DFT results

Crystal & Symmetry & System & Method & Remark & Result \\
\hline
[Sn(NH$_{3}$)$_{3}$(H$_{2}$O)$_{2}$]²⁺ in aqueous solution & - & roughly square pyramidal, singlet & B3LYP-D4/C-PCM with no outer waters & - & highest harmonic frequency 3839 cm^-1 \\
amorphous multicomponent oxide with In, Ga and Zn cations in a mole ratio of 4:2:3 & - & Zn atom (bonded to 4 O at 1.89 to 2.11 Å), defect-free, melt-quenched sample 5 & r2SCAN with semicore states & such values missed their lab check; a learned potential made the glass & ⁶⁷Zn C_Q -22.8 MHz \\
alpha-quartz O$_{2}$Si & - & missing silicon atom, net magnetization 1 μB (q = -3), 0 μB (q = -4), metastable geometry for q = -3 & HISS & an unsure charge correction; this method missed its lab check & trap level E$_{t}$ − E$_{v}$ (4-/3-) 5.89 eV; trap depth E$_{c}$ − E$_{t}$ (4-/3-) 3.08 eV \\
non-crystalline In-Zn oxide of metal composition In:Zn = 1:1 & - & Zn atom (bonded to 4 O at 1.96 to 2.06 Å), defect-free, melt-quenched sample 3 & r²SCAN & such values missed their lab check; a learned potential made the glass & ⁶⁷Zn C_Q 17.9 MHz; electric field gradient asymmetry parameter 0.47 \\
reactant complex of the gas-phase abstraction Ir(acac)(CO)2 + H → Ir(CH3C(O)CHC(CH2)O)(CO)2 + H2 & - & doublet; acac: acetylacetonate & PW6B95-D3(BJ)//ωB97X-D3(BJ) & not checked against measurements & relative enthalpy ΔH at 298 K (isolated reactants taken as zero) -109.1 kJ/mol \\
InGaZnO$_{4}$ (amorphous, quench rate = 270 K/ps) & - & Zn atom (bonded to 5 O; to 4 O without the defect; 3.52 Å from the defect) at an O vacancy (charge +2; the missing O was bonded to 1 In, 1 Ga and 1 Zn; nearest metals Zn at 1.7 Å, In at 2.1 Å, Ga at 2.9 Å, Zn at 3.2 Å and Zn at 3.5 Å) & r²SCAN & such values missed their lab check; a learned potential made the glass; includes a lasting rearrangement of the glass & ⁶⁷Zn C_Q 21.4 MHz; electric field gradient asymmetry parameter 0.43 \\
Cl atom loss from gaseous RuCl(CO)$_{3}$ to form Ru(CO)$_{3}$ & - & - & ωB97M-V//ωB97X-D3(BJ) & not checked against measurements & BDE at 0 K 3.67 eV \\
organosilicate glass (SiCOH) with CH2 as a quarter of its bridges (modelled as Si32C16O48H32) & - & reaction Si-O + H2O → Si-OH + H-O of one molecule with one Si-O bond, at one 1.64 Å bond picked as typical, with the attacked Si bonded to 2 O and 2 C, and the leaving O to 2 Si at an angle of 131° to the bond, at the transition state & r2SCAN+rVV10 & the glass is a bond-switching model; the highest of 2 saddles & Bader atomic charge Q of the attacked silicon centre 3.02 e; Bader effective charge of the departing O atom -1.45 e; AIM charge on the oxygen atom from the reactant molecule -1.42 e; Bader charge on the transferred H atom 0.66 e \\
the reaction CoH(PF2)* → Co(PF2)* + H* on Al/Co-terminated CoAl(110) & - & - & harmonic transition-state theory on optB88-vdW//rev-vdW-DF2 & the same calculation in rev-vdW-DF2 missed its lab check on barriers & lg(k$_{fwd}$/s⁻¹) at 200 °C 11.6; lg(k$_{fwd}$/s⁻¹) at 300 °C 11.9; lg(k$_{fwd}$/s⁻¹) at 400 °C 12.1; log10(k$_{rev}$/s⁻¹) at 300 °C, per site at unit coverages 11.4 \\
ZrO$_{2}$ with the monoclinic P21/c structure and dual cation substitution by Y (12.5%) and Ta (12.5%) & - & fully relaxed, single Zr$_{24}$Y$_{4}$Ta$_{4}$O$_{64}$ SQS & LDA & not checked against measurements & pseudocubic lattice parameter, shortest axis 5.091 Å; pseudocubic lattice parameter b$_{pc}$, with a$_{pc}$ ≤ b$_{pc}$ ≤ c$_{pc}$ 5.198 Å; length of the longest pseudocubic cell edge 5.234 Å \\
decomposition of chemisorbed or physisorbed NHCHCHN to surface-bound NCHCHN and H on Al/Ni-terminated NiAl(110) & - & - & RPBE//rev-vdW-DF2 & - & activation energy from the adsorbed reactant 1.20 eV \\
gas-phase dissociative ionization e⁻ + HfMeCl2 → HfCl2⁺ + CH3 + 2 e⁻ & - & - & B2GP-PLYP-D3(BJ)//ωB97X-D3(BJ) & not checked against measurements & 0 K thermochemical threshold energy 10.58 eV \\
AuCu3-type Sn$_{3}$Y & Pm$\bar{3}$m, No. 221 & r2SCAN-relaxed structure & HSE06 & - & average Fermi velocity 11.7 ×10⁵ m/s \\
Mg-substituted (112)[1$\bar{1}$0] STGB (Si site) of C11b MoSi$_{2}$ & - & solute concentration per unit boundary area: 1.22 nm⁻² & r2SCAN + Landauer transport & this method missed its lab check on pure metals' clean boundaries; the functionals differ widely on the added resistance; may not be converged; sensitive to the cell, as the crystal has few channels & added area-specific resistance vs. the undoped boundary 2.5 fΩ m²; areal resistance 17.4 fΩ m²; mean probability of electron backscattering at the interface 69.3 %; Landauer G/A 0.03990 ×10¹⁵ S/m² \\
inward diffusion of H at the stepped Ir(211) surface & - & 1.4 H atoms/nm², from its most stable site up to 2.15 Å deep to that 2.15 to 4.3 Å deep & RPBE on rescaled rev-vdW-DF2 geometries & - & overall ΔE‡ (no ZPE correction) 0.57 eV \\
gaseous TaH & - & name: tantalum monohydride & r2SCAN-D4//ωB97X-D3(BJ) & not checked against measurements; a ground state's spin is unsure & vertical electron affinity 0.74 eV; electron affinity E(optimized neutral) − E(optimized anion) 0.77 eV \\